crystal; case; theory; remark; result
a-InGaZnO₄ at a low density of 4.75 g/cm³; "O atom (neighbours Ga at 1.81 Å (which has 3 O), Ga at 1.91 Å (4 O), In at 2.22 Å (5 O); 3.14 Å from the defect) at an O vacancy (charge +2; the missing O was bonded to 1 In and 1 Ga; nearest metals In at 2.4 Å, Ga at 2.5 Å, In at 3.0 Å, Ga at 3.3 Å and Zn at 3.3 Å), 1 eV broadening, energy scale calibrated to ZnO's measured peak"; LAK with a full core hole on r2SCAN geometries; "not checked against measurements; a learned potential made the glass; includes a lasting rearrangement of the glass"; "peak cross-section of the O K-edge absorption (1st of 4 peaks) 1.35 Mb; peak cross-section of the O K-edge absorption (2nd of 4 peaks) 0.60 Mb; peak cross-section of the O K-edge absorption (3rd of 4 peaks) 0.70 Mb; peak cross-section of the O K-edge absorption (4th of 4 peaks) 0.48 Mb"
amorphous In-Zn oxide (In:Zn = 1:5); "O atom (of a hydroxyl; neighbours Zn at 1.94 Å (which has 4 O), Zn at 1.97 Å (4 O), Zn at 2.40 Å (4 O); H at 1.014 Å; 1.01 Å from the defect) at interstitial H (charge +1; as a hydroxyl; nearest metals Zn at 2.3 Å, Zn at 2.4 Å, Zn at 2.5 Å, Zn at 2.6 Å and Zn at 3.1 Å), 1 eV broadening, energy scale calibrated to ZnO's measured peak"; LAK with a full core hole on r2SCAN geometries; "not checked against measurements; a learned potential made the glass"; "peak cross-section of the O K-edge absorption (1st of 2 peaks) 0.88 Mb; peak cross-section of the O K-edge absorption (2nd of 2 peaks) 1.47 Mb"